[r²SCAN] Al₂CuPt₂CrTi₂ (space group P4̄m2): intraband plasma frequency = 2.45 eV, root-mean-square Fermi velocity = 3.17 ×10⁵ m/s, figure of merit ρ_0λ = 28.2 ×10⁻¹⁶ Ω m², ω_p,min = 1.64 eV, maximum Drude plasma frequency = 2.77 eV, ρλ along the most favorable axis = 22.9 ×10⁻¹⁶ Ω m²
[r²SCAN] TiCr₄CuSe₈ (space group F4̄3m): intraband plasma frequency = 1.23 eV, root-mean-square Fermi velocity = 1.68 ×10⁵ m/s, figure of merit ρ_0λ = 62.0 ×10⁻¹⁶ Ω m², current spin polarisation P = 100 %
[r2SCAN+rVV10] AlMnAg₂Se₄ (space group I4̄): intraband plasma frequency = 1.81 eV, root-mean-square Fermi velocity = 2.65 ×10⁵ m/s, figure of merit ρ_0λ = 46.1 ×10⁻¹⁶ Ω m², ω_p,min = 1.78 eV, maximum Drude plasma frequency = 1.82 eV, ρλ along the most favorable axis = 43.8 ×10⁻¹⁶ Ω m²
[r²SCAN] Ca2RhIr3P4 (space group P-4m2): intraband plasma frequency = 3.81 eV, root-mean-square Fermi velocity = 5.25 ×10⁵ m/s, figure of merit ρ_0λ = 19.1 ×10⁻¹⁶ Ω m², ω_p,min = 1.75 eV, maximum Drude plasma frequency = 4.49 eV, ρλ along the most favorable axis = 13.7 ×10⁻¹⁶ Ω m²